{"compound": "orthorhombic Sr(AsF₆)(BF₄)", "space_group": "Pnma, No. 62", "method": "DFT (r2SCAN)", "formation energy [eV/atom]": -3.07}